Simulation summary

F-substituted TiO2-terminated tetragonal SrTiO3(001), initially bare, with 5.0 O per nm² each swapped for 2 F, simulation cell with a 1.21 nm² cross-section parallel to the surface by HSE06//r²SCAN+rVV10 (remark: a rebuilt layer, which a real surface needn't reach; the slab may be too thin) → energy of the highest occupied electronic state in the slab's upper half, with the vacuum level at zero -7.98 eV, lowest empty level of the top half of the slab, measured from vacuum -4.31 eV
α-quartz SiO2(0001) slab with 9.7 F per nm², in which 2.8 O per nm² had each been exchanged for 2 F, simulation cell with a 1.44 nm² cross-section parallel to the surface by r²SCAN+rVV10 → energy of the highest occupied electronic state in the slab's upper half, with the vacuum level at zero -9.64 eV, lowest empty level of the top half of the slab, measured from vacuum -2.07 eV
amorphous Si3N4 model with F and NH, rearranged, after 5.2 HF per square nanometre have adsorbed, simulation cell with a 1.16 nm² cross-section parallel to the surface by HSE06//r²SCAN+rVV10 (remark: a rebuilt layer, which a real surface needn't reach; one patch of a glass that a learned potential made) → energy of the highest occupied electronic state in the slab's upper half, with the vacuum level at zero -5.85 eV, lowest empty level of the top half of the slab, measured from vacuum -0.99 eV
a rearranged form of bare monoclinic ZrO2(001), after replacing 8.4 O per nm² by 2 F each, 1.07 nm² cell by HSE06//r²SCAN+rVV10 (remark: a rebuilt layer, which a real surface needn't reach) → energy of the highest occupied electronic state in the slab's upper half, with the vacuum level at zero -10.49 eV, lowest empty level of the top half of the slab, measured from vacuum -4.65 eV